Simulation summary

hexagonal Ag4 Ca1 Mg6 (No. 187) was studied in r2SCAN meta-GGA, where its heat of formation equals -0.15 eV per atom.